SnCuIn2 (#12), at 2 GPa by r2SCAN+D3(BJ) => density of states within about 0.2 eV of the Fermi level 0.361 states/eV per atom, mean Fermi velocity 11.81 10⁵ m/s
Co2TaZr2Si3 (#36) by PBEsol => volume 14.6 Å³ per atom
Pt2HgTe3 (P-3m1) by PBEsol => density of states within about 0.4 eV of the Fermi level 0.254 states/eV per atom
Mg2CdZnO4 (C2/m) by PBEsol => lowest optical phonon at the zone centre (negative if imaginary) 114.9 cm⁻¹, mean electronic relative permittivity 4.369, long-wavelength refractive index (mean over directions) 2.090
GeSb (#216) by PBE => density 4.823 g/cm³, mean distance to the nearest neighbour 2.791 Å, lattice constant a 6.445 Å, shortest distance from Ge to another atom 2.791 Å
CdBr2, 2D form by r²SCAN => mean electron effective mass 0.39 electron masses
AlSbP2F2 (#10) by PBEsol => mean distance from the F site to its 4 nearest neighbours 2.309 Å
SnLiCsN2 (#115), +0.5% biaxial strain in the (001) plane by PBEsol => hole mass (harmonic mean over directions) 1.523 m_e, energy relative to the unstrained cell 0.308 meV/atom, mean in-plane stress, positive in tension 0.645 GPa